{"formula": "amorphous SiO2 with one OH group to six Si (modelled as Si36O75H6)", "case": "one NO molecule, at one cell's lowest site, centred 3.09 Å from the nearest atom of the undisturbed glass, closest contact N to H 2.79 Å", "xc": "r²SCAN+rVV10", "remark": "not checked against measurements; the glass is a bond-switching model; the search can miss sites where the gas takes an electron or reacts", "solution energy (from the free gas, negative if bound) [eV]": -0.36, "zero-point correction to the solution energy [eV]": 0.03}
{"formula": "HfC (hafnium(IV) carbide)", "sg": "Fm-3m, #225", "case": "Co_i", "xc": "RPBE on r²SCAN geometries", "remark": "not checked against measurements", "solution energy (against bulk Co) [eV]": 5.68}
{"formula": "TaC (tantalum(IV) carbide)", "sg": "Fm-3m, #225", "case": "argon trapped by the carbon vacancy, Ar coordinated by 6 Ta and 12 C, vacancy formation energy included, Ar referenced to Ar gas and removed C to elemental C", "xc": "r2SCAN meta-GGA", "remark": "not checked against measurements", "solution energy (without zero-point energy) [eV]": 9.77, "solution energy (with zero-point energy) [eV]": 9.82}
{"formula": "TiSi", "sg": "Pnma", "case": "Nb on Ti's site", "xc": "RPBE on r²SCAN geometries", "remark": "not checked against measurements", "solution energy (against bulk Nb and bulk Ti) [eV]": 0.25}
{"formula": "non-crystalline GeSe2", "case": "one triplet O2 molecule, lowest-energy solute site in one amorphous cell, centred 3.61 Å from the nearest atom of the solute-free host, minimum solute–host separation r(O–Se) = 3.49 Å", "xc": "r²SCAN on r²SCAN+rVV10 geometries", "remark": "not checked against measurements; a learned potential made the glass; the search can miss sites where the gas takes an electron or reacts", "solution energy (from the free gas, negative if bound) [eV]": -0.08}
{"formula": "Pd atom inserted into amorphous TaB2", "case": "relaxed from the largest voids, site-averaged", "xc": "r2SCAN meta-GGA", "remark": "not checked against measurements; a learned potential made the glass; the glass settled further at some sites", "solution energy (against bulk Pd) [eV]": 0.80}
{"formula": "Pd2Si", "sg": "P-62m", "case": "Cr on Si's site, the lowest of the inequivalent sites, rich limits set by the pure elements or spontaneous vacancies, ignoring other compounds", "xc": "PBEsol on r²SCAN geometries", "remark": "not checked against measurements", "solution energy (Pd-rich, Cr from bulk Cr) [eV]": 0.68, "solution energy (Si-rich, Cr from bulk Cr) [eV]": 2.98}
{"formula": "OsAl", "sg": "Pm-3m, #221", "case": "Au_Al, element-rich limits at μi = μi(pure element) or where a vacancy formation energy reaches zero, other compounds neglected", "xc": "RPBE on r²SCAN geometries", "remark": "not checked against measurements", "solution energy (Os-rich, Au from bulk Au) [eV]": 2.14, "solution energy (Al-rich, Au from bulk Au) [eV]": 2.87}
{"formula": "Mo3Al", "sg": "Pm-3n, #223", "case": "Au_Mo", "xc": "PBEsol on r²SCAN geometries", "remark": "not checked against measurements", "solution energy (against bulk Au and bulk Mo) [eV]": 1.72}
{"formula": "CoSi (cobalt monosilicide)", "sg": "P213, #198", "case": "sulfur trapped by the silicon vacancy, S coordination: 7 Co + 6 Si, incl. E_f of the Si vacancy, μ_S from S2(g), μ_Si from elemental Si", "xc": "r²SCAN+rVV10 on rescaled r²SCAN geometries", "remark": "not checked against measurements", "solution energy (without zero-point energy) [eV]": 1.56, "solution energy (with zero-point energy from r2SCAN) [eV]": 1.59}
{"formula": "RhSi (rhodium monosilicide)", "sg": "Pnma, #62", "case": "Mn_Si", "xc": "PBEsol on r²SCAN geometries", "remark": "not checked against measurements", "solution energy (against bulk Mn and bulk Si) [eV]": 2.80}
{"formula": "TiSi2 (titanium disilicide)", "sg": "Cmcm, #63", "case": "P_i, ground-state site, P source: PH3, by-product: H2", "xc": "PBEsol on rescaled r²SCAN geometries", "remark": "not checked against measurements; the lowest interstitial has a host atom off its site, which may take a high barrier to reach; in the undisturbed crystal it would dissolve less, bind to vacancies more strongly and perhaps move faster", "solution energy (without zero-point energy) [eV]": 4.28, "solution energy (with zero-point energy from r2SCAN) [eV]": 4.09}